DFT results

According to r2SCAN, hexagonal BaMgOPo (#186) ((0001) biaxial strain, ε = +2%) has a strain energy Es of 5.942 meV atom⁻¹ and an average in-plane stress (tensile positive) of 1.629 GPa.